Computed values

According to r2SCAN, an InPt5P(001) slab (P4/mmm, tetragonal) has a work function of 5.5 eV.